## NbRhP [Pnma], r2SCAN structure, axes b < a < c
DFT (r2SCAN) results
ballistic conductance per area (across the (001) plane): 0.433 ×10¹⁵ S/m²
ballistic conductance per area (across the (100) plane): 0.445 ×10¹⁵ S/m²
ballistic conductance per area (across the (010) plane): 0.515 ×10¹⁵ S/m²
ballistic conductance per area (across the (110) plane): 0.493 ×10¹⁵ S/m²
ballistic conductance per area (across the (101) plane): 0.436 ×10¹⁵ S/m²
ballistic conductance per area (across the (011) plane): 0.498 ×10¹⁵ S/m²

## TiGeSb [P4/nmm], r2SCAN-relaxed structure
LAK results
ballistic conductance per area (across the (001) plane): 0.252 ×10¹⁵ S/m²
ballistic conductance per area (across the (100) plane): 0.561 ×10¹⁵ S/m²
ballistic conductance per area (across the (110) plane): 0.483 ×10¹⁵ S/m²
ballistic conductance per area (across the (101) plane): 0.517 ×10¹⁵ S/m²
ballistic conductance per area (across the (111) plane): 0.473 ×10¹⁵ S/m²

## CsCl-type MgRh [Pm-3m], r2SCAN structure
r2SCAN + spin-orbit coupling results
ballistic conductance per area (across the (001) plane): 0.955 ×10¹⁵ S/m²
ballistic conductance per area (across the (110) plane): 0.960 ×10¹⁵ S/m²
ballistic conductance per area (across the (111) plane): 0.992 ×10¹⁵ S/m²

## Mo3NiB3 [Cmcm], r2SCAN structure, axes a < b < c
r2SCAN + spin-orbit coupling results
ballistic conductance per area (across the (111) plane): 0.494 ×10¹⁵ S/m²

## half-Heusler MgAuSn, r2SCAN-relaxed structure
LAK results
ballistic conductance per area (across the (001) plane): 0.632 ×10¹⁵ S/m²
ballistic conductance per area (across the (110) plane): 0.617 ×10¹⁵ S/m²
ballistic conductance per area (across the (111) plane): 0.642 ×10¹⁵ S/m²

## ScPtGa [Pnma], r2SCAN cell and atomic positions, with c > a > b
hybrid DFT (HSE06) results
ballistic conductance per area (across the (001) plane): 0.387 ×10¹⁵ S/m²
ballistic conductance per area (across the (100) plane): 0.628 ×10¹⁵ S/m²
ballistic conductance per area (across the (010) plane): 0.506 ×10¹⁵ S/m²
ballistic conductance per area (across the (110) plane): 0.593 ×10¹⁵ S/m²
ballistic conductance per area (across the (101) plane): 0.585 ×10¹⁵ S/m²
ballistic conductance per area (across the (011) plane): 0.485 ×10¹⁵ S/m²

## BaCuBi [P6₃/mmc], r2SCAN-relaxed structure
DFT (r2SCAN) results
remark: without dispersion, so weakly bound layers or chains may lie too far apart; its Fermi surface is small, so slight doping could change this greatly; it has a gap, or nearly one, in some functional, so may be no metal
ballistic conductance per area (across the (0001) plane): 0.00465 ×10¹⁵ S/m²
ballistic conductance per area (across the (10-10) plane): 0.00813 ×10¹⁵ S/m²
ballistic conductance per area (across the (11-20) plane): 0.00819 ×10¹⁵ S/m²
ballistic conductance per area (across the (10-11) plane): 0.00775 ×10¹⁵ S/m²

## KC8 [Fddd], r2SCAN structure, axes a < b < c
DFT-PBEsol results
ballistic conductance per area (across the (111) plane): 0.463 ×10¹⁵ S/m²